Crystal; Symmetry; System; Functional; Remark; Binding energy Eb in the most energetically favorable arrangement identified (positive values indicate attraction) [eV]
Cu; Fm-3m; substitutional-interstitial Ag-O pair (Ag on the Cu site), 108 atoms in the defect-free supercell; r²SCAN; not checked against measurements; 0.132